{"formula": "sapphire (Al2O3)", "case": "N_O–V_O center, defect charge -1, C1 point symmetry", "xc": "r²SCAN", "average distance between the defect N atom and 4 neighboring Al atoms [angstrom]": 1.856, "net integrated spin magnetization [μB]": 0}